First-principles data

tetragonal SnPbGe$_2$Se$_4$ (space group P4/mmm)
functional: DFT-LDA
remark: doubtful: the cell and its end members may not have kept one structure
energy of mixing from SnPb3Se4 and SnGe3Se4 in the Pm-3m structure: 39.95 meV/atom

tetragonal SnPb$_2$GeSe$_4$ (space group P4/mmm)
functional: GGA-PBEsol
remark: doubtful: the cell and its end members may not have kept one structure
energy of mixing from SnPb3Se4 and SnGe3Se4 in the Pm-3m structure: 35.50 meV/atom